1. a-HfO2 slab with 6.7 surface OH per nm², reaction O-H* + Mo(NtBu)2(NMe2)2 → O-Mo(NtBu)2(NMe2)* + HNMe2 (Mo(NtBu)2(NMe2)2 = bis(tert-butylimido)bis(dimethylamido)molybdenum), slab cell with a surface area of 2.39 nm²: optB88-vdW//r²SCAN+rVV10 (remark: r2SCAN+rVV10 missed its lab check on barriers; one patch of a glass that a learned potential made) activation barrier from the adsorbed state 0.24 eV, transition-state energy relative to the separated reactants -1.45 eV